DFT results

| Formula | Symmetry | Method | Result |
|---|---|---|---|
| tetragonal intermetallic SrCaMg2Bi4 | I4mm, no. 107 | r2SCAN+rVV10 | electrons per atom (filled shells, Bi 6s) 1.9; band centre from the Fermi level (filled shells, Bi 6s) -10.85 eV; electrons per atom (filled shells, Bi 6p) 4.2; band centre from the Fermi level (filled shells, Bi 6p) -2.35 eV |
| triclinic C10H7F3O3 | P-1, no. 2 | r2SCAN+rVV10 | electrons per atom (filled shells, F 2p) 5.2; band centre from the valence band top (filled shells, F 2p) -6.13 eV |
| hexagonal intermetallic Sr5InGa5 | P-6m2, no. 187 | DFT-r2SCAN | electrons per atom (filled shells, In 5s) 1.6; band centre from the Fermi level (filled shells, In 5s) -4.95 eV; electrons per atom (filled shells, In 5p) 3.4; band centre from the Fermi level (filled shells, In 5p) -0.73 eV; electrons per atom (filled shells, Ga 4s) 1.2; band centre from the Fermi level (filled shells, Ga 4s) -6.01 eV |
| La2Ru2Ge2B | C2/m | DFT-r2SCAN | electrons per atom (filled shells, Ge 4s) 1.4; band centre from the Fermi level (filled shells, Ge 4s) -8.83 eV; electrons per atom (filled shells, Ge 4p) 2.7; band centre from the Fermi level (filled shells, Ge 4p) -2.85 eV; electrons per atom (filled shells, B 2p) 2.2; band centre from the Fermi level (filled shells, B 2p) -2.87 eV |
| tetragonal InSe (indium selenide) | I4/mmm, no. 139 | DFT-r2SCAN | electrons per atom (filled shells, In 5s) 1.2; band centre from the Fermi level (filled shells, In 5s) -5.29 eV; electrons per atom (filled shells, In 5p) 1.6; electrons per atom (filled shells, Se 4p) 4.5; band centre from the Fermi level (filled shells, Se 4p) -2.86 eV |
| tetragonal intermetallic Sr2Au4AlSn3 | P-4m2, no. 115 | DFT-r2SCAN | electrons per atom (filled shells, Au 5d) 9.7; band centre from the Fermi level (filled shells, Au 5d) -5.11 eV; electrons per atom (filled shells, Al 3p) 2.4; band centre from the Fermi level (filled shells, Al 3p) -3.13 eV; electrons per atom (filled shells, Sn 5s) 1.6; band centre from the Fermi level (filled shells, Sn 5s) -7.62 eV |
| monoclinic AgBiO2 (silver bismuth oxide) | P21/m, no. 11 | r2SCAN+rVV10 | electrons per atom (filled shells, Ag 4d) 9.7; band centre from the valence band top (filled shells, Ag 4d) -3.16 eV; electrons per atom (filled shells, Bi 6s) 1.7; band centre from the valence band top (filled shells, Bi 6s) -8.64 eV; electrons per atom (filled shells, Bi 6p) 1.4; band centre from the valence band top (filled shells, Bi 6p) -3.84 eV |
| orthorhombic Ba2AgTe (barium silver telluride) | Cmcm, no. 63 | r2SCAN+rVV10 | electrons per atom (filled shells, Te 5p) 5.4; band centre from the Fermi level (filled shells, Te 5p) -3.26 eV |
| La3Y13O24 | C2 | DFT-r2SCAN | electrons per atom (filled shells, La 5d) 1.2; band centre from the valence band top (filled shells, La 5d) -1.98 eV; electrons per atom (filled shells, La 4f) 0.2; band centre from the valence band top (filled shells, La 4f) -1.04 eV; electrons per atom (filled shells, Y 4d) 1.2; band centre from the valence band top (filled shells, Y 4d) -1.96 eV |
| trigonal Br9Cd2Cs3Ge | P-3m1, no. 164 | r2SCAN+rVV10 | electrons per atom (filled shells, Cs 5p) 6.0; band centre from the valence band top (filled shells, Cs 5p) -7.44 eV; electrons per atom (filled shells, Cd 4d) 10; band centre from the valence band top (filled shells, Cd 4d) -8.17 eV; electrons per atom (filled shells, Ge 4s) 1.9; band centre from the valence band top (filled shells, Ge 4s) -6.34 eV |
| monoclinic La2(HPO3)3·H2O | C2/c, no. 15 | DFT-r2SCAN | electrons per atom (filled shells, La 5d) 1.0; band centre from the valence band top (filled shells, La 5d) -3.08 eV; electrons per atom (filled shells, La 4f) 0.2; band centre from the valence band top (filled shells, La 4f) -2.02 eV; electrons per atom (filled shells, H 1s) 0.8; band centre from the valence band top (filled shells, H 1s) -4.30 eV |
| monoclinic SrEu2NpO6 (strontium europium neptunium oxide) | C2/m, no. 12 | r2SCAN+U | electrons per atom (filled shells, Eu 5d) 1.0; band centre from the Fermi level (filled shells, Eu 5d) -3.79 eV; electrons per atom (filled shells, Eu 4f) 6.6; band centre from the Fermi level (filled shells, Eu 4f) -0.63 eV; electrons per atom (filled shells, Np 6d) 1.6; band centre from the Fermi level (filled shells, Np 6d) -4.49 eV |
| tetragonal N2Sb3Sr2Y4 | I4/mmm, no. 139 | r2SCAN+rVV10 | electrons per atom (filled shells, Y 4d) 1.8; band centre from the Fermi level (filled shells, Y 4d) -3.05 eV; electrons per atom (filled shells, Sb 5s) 1.6; band centre from the Fermi level (filled shells, Sb 5s) -9.68 eV; electrons per atom (filled shells, Sb 5p) 4.3; band centre from the Fermi level (filled shells, Sb 5p) -2.80 eV |
| monoclinic K2GaPuBr6 (potassium gallium plutonium bromide) | P21/c, no. 14 | r2SCAN+U | electrons per atom (filled shells, Pu 5f) 5.3; band centre from the valence band top (filled shells, Pu 5f) -0.84 eV; electrons per atom (filled shells, Br 4p) 5.4; band centre from the valence band top (filled shells, Br 4p) -2.27 eV |
| monoclinic C4H9CuNO3 | P21/c, no. 14 | r2SCAN+rVV10 | electrons per atom (filled shells, C 2p) 2.6; band centre from the valence band top (filled shells, C 2p) -5.99 eV; electrons per atom (filled shells, O 2p) 4.8; band centre from the valence band top (filled shells, O 2p) -4.15 eV |
| hexagonal ordered MnSb0.5As0.5 | P-6m2, no. 187 | DFT-r2SCAN | electrons per atom (filled shells, As 4s) 1.8; band centre from the Fermi level (filled shells, As 4s) -11.37 eV; electrons per atom (filled shells, As 4p) 4.0; band centre from the Fermi level (filled shells, As 4p) -3.46 eV |